Simulation summary

- orthorhombic ScGe(001)/CsCl-type TiRe(110): r²SCAN+rVV10 work of separation 3.35 J/m², shortest distance across 2.49 Å, contact potential -1.03 eV
- face-centered cubic Pt(110)/trigonal HfTe2(0001): r²SCAN+rVV10 work of separation 1.40 J/m², shortest distance across 2.52 Å, contact potential 0.521 eV
- hexagonal Be(0001)/trigonal Pd3P2S8(0001): r²SCAN+rVV10 shortest distance across 2.03 Å, interface dipole -0.279 eV
- P-3m1 Mg3Sb2(10-11) on Fm-3m KCl(100): r²SCAN+rVV10 work of separation 0.419 J/m², shortest distance across 2.46 Å, interface dipole 1.26 eV
- bilayer Sb2Te3: r²SCAN+rVV10 (remark: this method failed a lab check: work of separation) work of separation 0.323 J/m²
- Cmcm Nb2B3(010) on R-3m RbHoS2(11-20): r²SCAN+rVV10 (remark: this method failed a lab check: work of separation) work of separation 1.41 J/m²
- NiSi on GaP(110): r²SCAN with HSE06 band edges (remark: this method failed a lab check: a barrier's change between two contacts on one III–V crystal; this method failed a lab check: a barrier's change between two nitrides or other such compounds on Si or Ge) electron barrier 1.19 eV, hole barrier 1.04 eV
- monoclinic MoO2(10-1)/orthorhombic BaSiN2(010): r²SCAN+rVV10 shortest distance across 2.79 Å, interface dipole 4.22 eV
- tetragonal Ni2B(211)/rhombohedral GeSb2Te4(0001): r²SCAN+rVV10 (remark: this method failed a lab check: work of separation) work of separation 1.29 J/m²
- SrYF5 in C2/c: r²SCAN density 4.74 g/cm³, energy above competing phases 16 meV/atom, cohesive energy 5.86 eV/atom
- hexagonal YCuO2(11-20)/monoclinic Al2O3(100) interface: r²SCAN+rVV10 with HSE06 band edges valence offset (film less substrate) 1.85 eV, conduction offset (film less substrate) -0.860 eV
- cubic SrSe(100)/cubic ZnSe(110) interface: r²SCAN+rVV10 with HSE06 band edges valence offset (film less substrate) 0.0596 eV, conduction offset (film less substrate) 0.658 eV